Simulation summary

[r²SCAN] Co7Ga3 in C2/m, interstitial Cl: binding energy (BE) of one additional Cl atom = -4.32 eV, volume occupied by a single inserted Cl atom = 22.0 Å³, Cl-induced change in net cell magnetic moment (one atom added) = -0.56 Bohr magnetons
[r²SCAN] orthorhombic Zr3HfN in Pmn21, interstitial Cl atom (Cl(i)): binding energy (BE) of one additional Cl atom = 1.49 eV, volume occupied by a single inserted Cl atom = 15.3 Å³, Cl-induced change in net cell magnetic moment (one atom added) = 0.00 Bohr magnetons
[r²SCAN] triclinic Al2Zn3Ag4 in P-1, interstitial Cl atom (Cl(i)) (remark: with the framework broken): binding energy (BE) of one additional Cl atom = -1.61 eV
[r²SCAN] Al2GeO5 in Pnnm, interstitial Cl: binding energy (BE) of one additional Cl atom = -1.44 eV, volume occupied by a single inserted Cl atom = 2.9 Å³, Cl-induced change in net cell magnetic moment (one atom added) = 1 Bohr magnetons